| compound | symmetry | method | result |
|---|---|---|---|
| Cu2Cr3HfSe8 | R-3m | DFT-r2SCAN | nearest-neighbour Cu–Se distance 2.37 Å; nearest-neighbour Cr–Se distance 2.55 Å; nearest-neighbour Hf–Se distance 2.65 Å |
| PtC6N4H12Cl2 | P-1 | r2SCAN+rVV10 | nearest-neighbour C–H distance 1.09 Å; nearest-neighbour C–N distance 1.16 Å; nearest-neighbour Pt–N distance 1.94 Å; nearest-neighbour Pt–Cl distance 2.31 Å |
| orthorhombic Ac2PtO4 | Cmce | DFT-r2SCAN | nearest-neighbour Pt–O distance 2.09 Å; nearest-neighbour Ac–O distance 2.44 Å |
| MFM-300(V(IV)) (C16H6O10V2) | - | r2SCAN+rVV10 | nearest-neighbour H–C distance 1.08 Å; nearest-neighbour C–O distance 1.26 Å; smallest carbon–carbon separation d_min 1.39 Å; nearest-neighbour V–O distance 1.79 Å |
| NaBC4O8 | Cmcm | DFT-r2SCAN | nearest-neighbour C–O distance 1.21 Å; nearest-neighbour B–O distance 1.47 Å; nearest-neighbour Na–O distance 2.47 Å |
| tetragonal Y2RuIn8 | P4/mmm | DFT-r2SCAN | nearest-neighbour Ru–In distance 2.74 Å; smallest indium–indium separation d_min 2.96 Å; nearest-neighbour Y–In distance 3.23 Å |
| cubic Cs2PbMnCl6 | Fm-3m | r2SCAN+U+rVV10 | nearest-neighbour Mn–Cl distance 2.52 Å; nearest-neighbour Pb–Cl distance 2.83 Å; nearest-neighbour Cs–Cl distance 3.78 Å |
| tetragonal Cu3Ga4Se8 | P-4 | DFT-r2SCAN | nearest-neighbour Cu–Se distance 2.39 Å; nearest-neighbour Ga–Se distance 2.39 Å |
| rhombohedral CoRhTe6 | R-3 | DFT-r2SCAN | nearest-neighbour Co–Te distance 2.55 Å; nearest-neighbour Rh–Te distance 2.65 Å |
| orthorhombic ZrIrAl | Amm2 | DFT-r2SCAN | nearest-neighbour Ir–Al distance 2.53 Å; nearest-neighbour Zr–Ir distance 2.83 Å; smallest zirconium–zirconium separation d_min 2.91 Å |
| Sr8P5Se | I-4 | r2SCAN+rVV10 | nearest-neighbour Sr–P distance 3.03 Å; nearest-neighbour Sr–Se distance 3.10 Å |
| C18H15NO3 | P-1 | r2SCAN+rVV10 | nearest-neighbour H–N distance 1.04 Å; nearest-neighbour C–H distance 1.08 Å; nearest-neighbour C–O distance 1.22 Å; nearest-neighbour C–N distance 1.32 Å; smallest carbon–carbon separation d_min 1.38 Å |
| rhombohedral Ir3In4 | R-3m | DFT-r2SCAN | nearest-neighbour Ir–In distance 2.71 Å |
| trigonal Nb3SIBr3Cl3 | P3m1 | r2SCAN+rVV10 | nearest-neighbour Nb–S distance 2.40 Å; nearest-neighbour Nb–Cl distance 2.42 Å; nearest-neighbour Nb–Br distance 2.70 Å; nearest-neighbour Nb–I distance 2.97 Å |
| V2Ru3Zn | P4/mmm | DFT-r2SCAN | nearest-neighbour V–Ru distance 2.50 Å; nearest-neighbour Ru–Zn distance 2.65 Å |
| monoclinic KLiZn2Cl6 | C2/c | r2SCAN+rVV10 | nearest-neighbour Zn–Cl distance 2.24 Å; nearest-neighbour Li–Cl distance 2.31 Å; nearest-neighbour K–Cl distance 2.97 Å |